Ba6La3Cu6Ta3O25 [Pmmm]; r2SCAN; largest atomic moment: 0.56 μB; magnetisation: 0.00 T; size of the spin polarisation at Fermi level: 0.00 %; lead of parallel spins over the best other order: -57 meV per magnetic atom
Cu2HgGeSe2S2 [C2], (100) surface plane; r2SCAN; ionization potential: 5.01 eV